Compound, Method, Remark, Step-down rate per path via exchange with a step-edge atom at 25 °C [s⁻¹], Step-down rate per path via exchange with a step-edge atom at 100 °C [s⁻¹], Step-down rate per path via exchange with a step-edge atom at 250 °C [s⁻¹], Step-down rate per path via exchange with a step-edge atom at 400 °C [s⁻¹]
lone Rh adatom at a B-type step edge on the Rh(111) surface, transition-state theory on RPBE with PBEsol's prefactor, "the same calculation in r2SCAN+rVV10 missed its lab check on barriers; the prefactor is assumed, and may be tenfold off", 1.6e+07, 1.7e+08, 2.6e+09, 1.1e+10